Within r2SCAN+rVV10, the reaction Hf(NH3)* + NH3(g) → Hf(NH3)2* at a top Hf atom (originally bonded to 6 F; already out on the surface, 6.3 Å from its lattice site) on fluorinated monoclinic HfO2(-111) surface at a F coverage of 18.3 nm⁻² (1.31 nm² cell of a rebuilt version of the surface) (remark: not checked against measurements; the surface has many rebuilt forms, and lower ones may exist; the surface is metastable, as it has a lower form) is found to have an energy change on ligand uptake of -1.55 eV. Within BEEF-vdW on rev-vdW-DF2 geometries, an ordered monolayer of the carboxylic acid C9H18O2 (R-COOH → RCOO* + ½ H2, R = octyl) on clean Pt(111) (molecular coverage 4.28 nm⁻², 2 per periodic cell) (remark: not checked against measurements) is found to have an energy change per molecule on reaction of the gas with the uncoated surface (negative if energy is released) of -0.45 eV and a bare-substrate work function of 5.92 eV.